First-principles data

| formula | system | functional | d_min(Rh_ads-Rh_surf) [angstrom] | shortest Cl–Rh bond length between adsorbate and surface [angstrom] | longest Rh-Cl bond length in the adsorbate [angstrom] |
|---|---|---|---|---|---|
| RhCl₃ adsorbed on NH-precovered Rh(111) with 7.9 NH per nm² | supercell area of 1.01 nm² | rev-vdW-DF2 | 2.65 | 2.48 | 2.38 |